cation-terminated In₀.₅Ga₀.₅As(001) capped with Al₂O₃, In atom (bonded to 2 O at 2.14 to 2.21 Å and 2 As at 2.57 to 2.61 Å; 3.1 Å from the defect's centre; 0.6 Å into the In0.5Ga0.5As from the interface) at an O vacancy (charge 0; at the interface) in a stack by HSE (remark: one small model of the interface; the alloy is an ordered stand-in; includes a wider rearrangement of the stack; its carriers may lie in a trap of the stack's own; atoms move off their sites) -> intrinsic-atomic-orbital (IAO) charge of In (ground state) 0.75 e